{"formula": "tetragonal BaCaPt", "sg": "P4/nmm, #129", "xc": "MACE-MPA-0 (machine-learned potential)", "softest optical mode frequency at q = 0 (negative if unstable) [cm⁻¹]": 42.87}